Crystal  Space group  System  Functional  V/N [Å^3/atom]
Au4AgIn  Cmmm  -  DFT (r2SCAN)  18.2
MoWRhCo  Pmmm  1:1 superlattice  SevenNet-l3i5 (machine-learned potential)  13.9
Rh3Mg2In  P4/mmm  -  DFT-PBEsol  15.2
Ti2CO  P4/mmm  -  SevenNet-0 (machine-learned potential)  10.1
VMoGe4  Cmmm  1:1 superlattice  DFT (LDA)  14.3
GeIBr  P-3m1  2 + 2 superlattice  rev-vdW-DF2  32.6
TaTiIr2Rh2Zn2  P-4m2  1:1 superlattice  PET-OMat-S (machine-learned potential)  14.7
ZrScCu2Si2  P2_1/m  1:1 superlattice  PET-OMat-S (machine-learned potential)  15.6